DFT results

Task: estimate the DFT-PBE result for a neutral Zr antisite on the Ti site (Zr_Ti) (site 1 of 2) in HfZrTi2O8 in Pm (relative to the pure elements, supercell of 24 atoms) (remark: doubtful: it includes the strain energy of another functional's geometry).
Answer: formation energy -0.70 eV

Task: estimate the DFT-PBE result for neutral interstitial Cu (Cu_i) in B1 YN (N-rich case, periodic cell with 32 atoms).
Answer: formation energy 4.48 eV

Task: estimate the DFT-PBE result for a neutral vacancy on the Cu sublattice (V_Cu) (8-fold site) in Ba2NaAgCu2O4 in P-1 (relative to the pure elements, supercell of 30 atoms).
Answer: formation energy 1.17 eV

Task: estimate the PET-OMat-S+D3(BJ) (machine-learned potential) result for a neutral Ga vacancy (site 2 of 3) in InGa3S4 in P3m1 (32-atom cell, from the pure elements).
Answer: formation energy 3.17 eV